With PBE+U, we obtain for Cu₄CrF₇ in R3m, #160 a largest spin moment on one atom of 3.000 μB.